DFT results

compound & space group & case & functional & remark & largest spin moment on one atom [μB] \\
\hline
K$_{4}$HClBr$_{2}$ & P2/m & substitutional S on the Cl site, 1 in 4 & DFT-r2SCAN & doubtful: differences from other cells or methods may come from unequal k-meshes, smearings or other settings & 0.839 \\